Computed values

Task: estimate the GGA-PBE result for the (10-10) surface of TiPdGe [P-62m] (15.1 Å film) (remark: doubtful: it includes the strain energy of another functional's geometry).
Answer: surface energy per unit area 1.71 J/m2

Task: estimate the LDA result for a hcp Pb(0001) slab [No. 194] (8.8 Å film).
Answer: surface energy per unit area 0.51 J/m2
When Pb (Fm-3m) is measured, the mean surface energy is 0.56 J/m² (generally measured just below melting point).

Q: What does MACE-MPA-0 (machine-learned potential) give for ordered In$_{0.5}$Al$_{1.5}$O$_{3}$ [No. 146]?
A: The volume is 9.7 Å³ per atom.

Task: estimate the HSE06@PBE result for an ordered Mg$_{0.4}$Cd$_{0.4}$Hg$_{0.2}$Te$_{0.2}$Se$_{0.8}$(100) slab [No. 5] (14.5 Å film) (remark: doubtful: the cells may differ in a second way, such as a distortion that only some of them made, so their differences needn't come from the stated change).
Answer: IP 6.25 eV

Task: estimate the r²SCAN result for In$_{2}$Ga$_{3}$AlSb$_{2}$As$_{4}$ [No. 8].
Answer: volume 26.6 Å³ per atom

Q: What does r²SCAN give for a Hf-for-Sc substitution in Sc$_{2}$O$_{2}$S [No. 194] (1 in 12) (remark: doubtful)?
A: The total spin moment m$_{s}$ of the cell is 0.000 Bohr magnetons and the maximum local spin moment is 0.000 Bohr magnetons.

Task: estimate the GGA-PBEsol result for a neutral Nb-on-Ta antisite in TaNb$_{2}$CN$_{2}$ [No. 187] (under +1.5% of biaxial strain in the (0001) plane (on the ordered crystal's own axes), 24-atom cell).
Answer: electronic density of states near the Fermi level (within about 0.4 eV) 0.401 states/eV per atom

Q: What does GGA-PBEsol give for a Hg-for-Ga substitution in CuGaS$_{2}$ [No. 166] (1 in 7)?
A: The ΔE$_{sub}$ is 1.50 eV.